HfO2/SiO2/strained-Si0.75Ge0.25(001) stack (Si in-plane lattice parameter), added P atom (bonded to 1 Si at 2.33 Å and 2 Ge at 2.35 Å; 0.5 Å into the Si0.75Ge0.25 from the Si0.75Ge0.25/SiO2 interface at the channel's lower face) at a Si dangling bond (backed by two Ge and one Si) with P in place of the Si (charge 0; 0.5 Å into the Si0.75Ge0.25 from the Si0.75Ge0.25/SiO2 interface at the channel's lower face) in a stack | r2SCAN ΔSCF on HSE06 geometries (remark: atoms' shifts narrowly missed their lab check; one small model of the interface; the alloy is an ordered stand-in) | P 2p3/2 core-level energy below the Si0.75Ge0.25 valence band maximum, with one-point calibration to experiment 128.59 eV